According to r²SCAN, Sr2ZnWO6 in Fm-3m (at 2 GPa) has an average electron effective mass of 1.67 mₑ.
At the GGA-PBEsol level, ordered PbS₀.₄Se₀.₂Te₀.₄ in R3m shows an average electron effective mass of 0.66 mₑ.
According to GGA-PBE, Na₂O₃Ti in C2/c (under uniaxial strain of +1% in the [001] direction) (remark: doubtful) has an average electron effective mass of 2.77 mₑ.
At the optB86b-vdW level, C₆Si₅Sn in P3m1 shows an average electron effective mass of 0.44 mₑ.